Q: What does r2SCAN give for Mo₂AsP [#25] (superlattice with a 2 + 2 repeat)?
A: The E_f is -0.5 eV per atom.